Simulation summary

a single Pt adatom on Rh(111) by PBEsol => adatom–Rh bond length (shortest) at the lowest-barrier diffusion transition state 2.46 Å, Δz from the clean surface's topmost atom, at the saddle point of the hop with the lowest activation energy 1.99 Å, Bader charge at the saddle point of the lowest-barrier hop -0.22 e, adatom spin moment magnitude (Hirshfeld) at the lowest-barrier hopping saddle point 0.00 Bohr magnetons
4H-SiC (space group P6₃mc, No. 186), vacancy-germanium pair (V_C–Ge_Si), on the hexagonal site of Si and the quasi-cubic site of C, net spin 1 μB at charge +1 and 0 μB at charge 0 by r2SCAN + one-dimensional multiphonon theory with HSE06 coupling (remark: from an extrapolated curve; such values missed their lab check badly, and real capture can be far faster) => direct nonradiative multiphonon hole capture cross section at room temperature, initial charge state 0 6.5e-17 cm²
ordered Ga₀.₇₅Al₀.₂₅P (space group P4̄3m, No. 215), interstitial tantalum atom (Taᵢ), an ordered alloy by HSE06 (remark: a lower state may be missing; this method missed its lab check on levels) => zero-phonon line for electron capture in charge state +2 1.25 eV, E_rel (e⁻ capture at q = +2) 0.16 eV, average phonon energy for electron capture in charge state +2 30 meV, Huang–Rhys factor S (lower bound, electron capture, q = +2) 5.1, classical barrier height E_b for radiationless electron capture at defect charge +2 1.92 eV, free-to-bound emission peak (radiative electron capture, initial q = +2) 1.09 eV
reaction AlCpI* → Al(Cp)* + I* on Al-terminated NiAl(100) by r2SCAN+rVV10//rev-vdW-DF2 (remark: this method puts whole depositions too far uphill; an adsorbate's ring lies on the surface, and has nearly left its metal) => ΔE_rxn (species adsorbed separately) -0.25 eV